r2SCAN+U gives CsIn2MoF8 (space group P-1) an electrons per atom (filled shells, Mo 4d) of 3.8, a band centre from the valence band top (filled shells, Mo 4d) of -2.37 eV, an electrons per atom (filled shells, F 2p) of 5.6 and a band centre from the valence band top (filled shells, F 2p) of -3.91 eV.
DFT-r2SCAN gives Sc7BCl12 (space group R3) an electrons per atom (filled shells, Sc 3d) of 1.6, a band centre from the valence band top (filled shells, Sc 3d) of -3.08 eV, an electrons per atom (filled shells, B 2p) of 2.8, a band centre from the valence band top (filled shells, B 2p) of -1.84 eV, an electrons per atom (filled shells, Cl 3p) of 5.5 and a band centre from the valence band top (filled shells, Cl 3p) of -5.68 eV.
DFT-r2SCAN gives orthorhombic Pt<sub>7</sub>La<sub>4</sub> (space group C222) an electrons per atom (filled shells, La 5d) of 2.0, a band centre from the Fermi level (filled shells, La 5d) of -3.30 eV, an electrons per atom (filled shells, La 4f) of 0.2, a band centre from the Fermi level (filled shells, La 4f) of -2.64 eV, an electrons per atom (filled shells, Pt 5d) of 9.0 and a band centre from the Fermi level (filled shells, Pt 5d) of -3.25 eV.
DFT-r2SCAN predicts that Ti4Rh3 (space group R-3) has an electrons per atom (filled shells, Ti 3d) of 2.8, a band centre from the Fermi level (filled shells, Ti 3d) of -2.29 eV, an electrons per atom (filled shells, Rh 4d) of 8.3 and a band centre from the Fermi level (filled shells, Rh 4d) of -3.66 eV.
r2SCAN+rVV10 gives monoclinic LaTl<sub>5</sub>Se<sub>4</sub> (space group C2/m) an electrons per atom (filled shells, Tl 6s) of 1.7, a band centre from the valence band top (filled shells, Tl 6s) of -4.95 eV, an electrons per atom (filled shells, Tl 6p) of 1.1, an electrons per atom (filled shells, La 5d) of 1.8, an electrons per atom (filled shells, La 4f) of 0.2 and a band centre from the valence band top (filled shells, La 4f) of -1.27 eV.
r2SCAN+U gives triclinic GeVO<sub>5</sub>P (space group P-1) an electrons per atom (filled shells, P 3p) of 1.0, a band centre from the valence band top (filled shells, P 3p) of -7.10 eV, an electrons per atom (filled shells, O 2p) of 5.0 and a band centre from the valence band top (filled shells, O 2p) of -4.77 eV.
DFT-r2SCAN gives SrNb5O8 (space group P4/m) an electrons per atom (filled shells, Nb 4d) of 3.3, a band centre from the Fermi level (filled shells, Nb 4d) of -3.96 eV, an electrons per atom (filled shells, O 2p) of 4.9 and a band centre from the Fermi level (filled shells, O 2p) of -5.67 eV.
DFT-r2SCAN gives cubic ZnNiMgY (space group F-43m) an electrons per atom (filled shells, Y 4d) of 2.9, a band centre from the Fermi level (filled shells, Y 4d) of -1.91 eV, an electrons per atom (filled shells, Ni 3d) of 8.9, a band centre from the Fermi level (filled shells, Ni 3d) of -1.55 eV, an electrons per atom (filled shells, Zn 3d) of 9.9 and a band centre from the Fermi level (filled shells, Zn 3d) of -7.41 eV.
r2SCAN+rVV10 predicts that C14H10F2O4S2 (space group P-1) has an electrons per atom (filled shells, C 2p) of 2.5, a band centre from the valence band top (filled shells, C 2p) of -5.90 eV, an electrons per atom (filled shells, H 1s) of 0.7, a band centre from the valence band top (filled shells, H 1s) of -6.09 eV, an electrons per atom (filled shells, O 2p) of 4.3 and a band centre from the valence band top (filled shells, O 2p) of -4.46 eV.
r2SCAN+rVV10 gives monoclinic C<sub>17</sub>H<sub>10</sub>Br<sub>2</sub>F<sub>2</sub>N<sub>6</sub> (space group P2<sub>1</sub>/m) an electrons per atom (filled shells, C 2p) of 2.7, a band centre from the valence band top (filled shells, C 2p) of -5.31 eV, an electrons per atom (filled shells, H 1s) of 0.7, a band centre from the valence band top (filled shells, H 1s) of -6.45 eV, an electrons per atom (filled shells, N 2p) of 3.0 and a band centre from the valence band top (filled shells, N 2p) of -5.13 eV.
r2SCAN+rVV10 gives orthorhombic Al<sub>2</sub>Cs<sub>2</sub>Si<sub>3</sub>S<sub>10</sub> (space group Fdd2) an electrons per atom (filled shells, Cs 5p) of 6.0, a band centre from the valence band top (filled shells, Cs 5p) of -7.07 eV, an electrons per atom (filled shells, Al 3p) of 1.6, an electrons per atom (filled shells, Si 3p) of 2.2, an electrons per atom (filled shells, S 3p) of 4.7 and a band centre from the valence band top (filled shells, S 3p) of -2.05 eV.
DFT-r2SCAN predicts that Cu4AlS4 (space group I-42m) has an electrons per atom (filled shells, Cu 3d) of 9.7, a band centre from the Fermi level (filled shells, Cu 3d) of -2.25 eV, an electrons per atom (filled shells, Al 3p) of 1.9, an electrons per atom (filled shells, S 3p) of 4.9 and a band centre from the Fermi level (filled shells, S 3p) of -4.08 eV.
r2SCAN+rVV10 gives CsCePdS3 (space group P21/m) an electrons per atom (filled shells, Cs 5p) of 6.0, a band centre from the Fermi level (filled shells, Cs 5p) of -8.55 eV, an electrons per atom (filled shells, Ce 5d) of 2.2, an electrons per atom (filled shells, Ce 4f) of 1.0, a band centre from the Fermi level (filled shells, Ce 4f) of -1.36 eV and an electrons per atom (filled shells, Pd 4d) of 9.0.
DFT-r2SCAN gives Y3Cu2Zn (space group P4/mmm) an electrons per atom (filled shells, Y 4d) of 2.3, a band centre from the Fermi level (filled shells, Y 4d) of -1.93 eV, an electrons per atom (filled shells, Cu 3d) of 9.7, a band centre from the Fermi level (filled shells, Cu 3d) of -3.16 eV, an electrons per atom (filled shells, Zn 3d) of 9.9 and a band centre from the Fermi level (filled shells, Zn 3d) of -7.30 eV.
DFT-r2SCAN gives monoclinic SrEuCN<sub>2</sub>I<sub>2</sub> (space group Cm) an electrons per atom (filled shells, N 2p) of 4.0, a band centre from the valence band top (filled shells, N 2p) of -5.80 eV, an electrons per atom (filled shells, I 5p) of 5.5 and a band centre from the valence band top (filled shells, I 5p) of -3.97 eV.
DFT-r2SCAN gives HfNbMnFe (space group F-43m) an electrons per atom (filled shells, Fe 3d) of 6.9 and a band centre from the Fermi level (filled shells, Fe 3d) of -1.92 eV.
DFT-r2SCAN predicts that orthorhombic Zn<sub>3</sub>Co<sub>5</sub> (space group Cmmm) has an electrons per atom (filled shells, Co 3d) of 7.8, a band centre from the Fermi level (filled shells, Co 3d) of -2.79 eV, an electrons per atom (filled shells, Zn 3d) of 10 and a band centre from the Fermi level (filled shells, Zn 3d) of -7.79 eV.
r2SCAN+rVV10 predicts that Cs3RbTl2H6 (space group P-3m1) has an electrons per atom (filled shells, Cs 5p) of 5.9, a band centre from the valence band top (filled shells, Cs 5p) of -9.11 eV, an electrons per atom (filled shells, Rb 4p) of 6.0, a band centre from the valence band top (filled shells, Rb 4p) of -11.60 eV, an electrons per atom (filled shells, Tl 6s) of 1.6 and a band centre from the valence band top (filled shells, Tl 6s) of -4.91 eV.
DFT-r2SCAN predicts that tetragonal GaNi<sub>15</sub>Sb<sub>4</sub> (space group P4/mmm) has an electrons per atom (filled shells, Ni 3d) of 8.9, a band centre from the Fermi level (filled shells, Ni 3d) of -2.05 eV, an electrons per atom (filled shells, Ga 4s) of 1.3, a band centre from the Fermi level (filled shells, Ga 4s) of -7.55 eV, an electrons per atom (filled shells, Ga 4p) of 2.5 and a band centre from the Fermi level (filled shells, Ga 4p) of -4.32 eV.
DFT-r2SCAN predicts that tetragonal Ni<sub>2</sub>La<sub>5</sub>Sb (space group I4/mcm) has an electrons per atom (filled shells, Sb 5s) of 1.5, a band centre from the Fermi level (filled shells, Sb 5s) of -9.46 eV, an electrons per atom (filled shells, Sb 5p) of 3.7 and a band centre from the Fermi level (filled shells, Sb 5p) of -2.75 eV.
r2SCAN+U predicts that rhombohedral NiCuLa<sub>2</sub>O<sub>6</sub> (space group R-3) has an electrons per atom (filled shells, Ni 3d) of 8.0, a band centre from the Fermi level (filled shells, Ni 3d) of -3.45 eV, an electrons per atom (filled shells, O 2p) of 4.9 and a band centre from the Fermi level (filled shells, O 2p) of -2.65 eV.
DFT-r2SCAN predicts that CeGe2Ir2 (space group P4/nmm) has an electrons per atom (filled shells, Ge 4s) of 1.3, a band centre from the Fermi level (filled shells, Ge 4s) of -9.46 eV, an electrons per atom (filled shells, Ge 4p) of 2.7 and a band centre from the Fermi level (filled shells, Ge 4p) of -3.96 eV.
r2SCAN+rVV10 predicts that Cs5NaAs2 (space group P63/mmc) has an electrons per atom (filled shells, Cs 5p) of 6.0, a band centre from the valence band top (filled shells, Cs 5p) of -9.98 eV, an electrons per atom (filled shells, As 4s) of 1.8, a band centre from the valence band top (filled shells, As 4s) of -8.51 eV, an electrons per atom (filled shells, As 4p) of 4.7 and a band centre from the valence band top (filled shells, As 4p) of -0.46 eV.
r2SCAN+U+rVV10 gives saltonseaite (MnNaK<sub>3</sub>Cl<sub>6</sub>) an electrons per atom (filled shells, K 3p) of 6.0, a band centre from the valence band top (filled shells, K 3p) of -12.04 eV, an electrons per atom (filled shells, Mn 3d) of 5.2, a band centre from the valence band top (filled shells, Mn 3d) of -2.64 eV, an electrons per atom (filled shells, Cl 3p) of 5.7 and a band centre from the valence band top (filled shells, Cl 3p) of -1.96 eV.